Simulation summary

We ran r2SCAN ΔSCF on r2SCAN+rVV10 geometries on a surface Cu atom (bonded to 9 Cu, and to Ga of the adsorbate; level with the adsorbate-free surface's top heavy atom; one of 2 alike) beside reacted GaI3 (split into GaI (on Cu) and 2 × I (on Cu)) on bare Cu(111) slab (adsorbed at an areal density of 1.14/nm²) (remark: its lab check passed, but had no case like this; other products may be lower) and found that its Cu 2p3/2 binding energy (referenced to the Fermi level, calibrated to one measured line) is 932.94 eV, its Cu 2p3/2 relative binding energy (substrate line set to zero) is 0.14 eV, its Cu 2p3/2 BE shift from the substrate line (initial-state part only) is 0.10 eV and its final-state term of ΔE$_B$(Cu 2p3/2) relative to the substrate peak is 0.04 eV.